DFT results

cotunnite HfO2 (Pnma, #62) by DFT-r2SCAN => electronic permittivity by r2SCAN 5.32; vs experimental value: HfO2 (phase not stated): electronic permittivity = 4 (refractive index squared)